r2SCAN+rVV10 gives the reaction O-H* + GaMe2Cl → O-GaMeCl* + CH4 (first ligand exchange) on hydroxylated β-Ga2O3(010), with 5.8 terminal OH and 5.8 bridging OH per nm² (1.37 nm² cell) a Bader charge on the reacting H atom in the transition state of 0.43 e, a Bader charge on the reacting Ga atom in the transition state of 1.64 e and a Bader charge on the reacting C atom in the transition state of -0.47 e.
r2SCAN+rVV10 predicts that the reaction O-H* + O-Mg(OH)* → (O)2Mg* + H2O (condensation; following O-H* + MgCp2 → O-Mg(C5H5)* + CpH and then O-Mg(C5H5)* + H2O → O-Mg(OH)* + CpH; the grafted Mg is bonded to one O and two OH of the surface) on OH-terminated amorphous SiO2 (4.1 OH nm⁻²) (lateral cell size 1.45 nm²) (remark: one patch of a glass that a learned potential made; the starting surface has a lower form; charges from the smooth valence density) has a net Bader charge of the reacting H at the TS of 0.67 e and a net Bader charge of the reacting Mg at the TS of 1.70 e.
r2SCAN+rVV10 predicts that the reaction O-H* + Ga2Cl6 → O-Ga2Cl5* + HCl (first ligand exchange) on hydroxyl-terminated α-Al2O3(0001), 15.3 bridging OH per nm² (lateral cell area of 1.37 nm²) has a Bader charge on the reacting H atom in the transition state of 0.47 e and a Bader charge on the reacting Ga atom in the transition state of 1.85 e.